DFT results

PBE0 gives the Lu–Si complex (Lu_Hf–Si_Hf) in monoclinic hafnium oxide in P2_1/c (remark: some electrons of Lu_Hf–Si_Hf(-3) may be the host's own; some electrons of Si_Hf(-2) may be the host's own) a binding energy of the complex for (Lu_Hf–Si_Hf)^-3 from Lu_Hf^-1 + Si_Hf^-2 (positive means attraction) of -0.17 eV.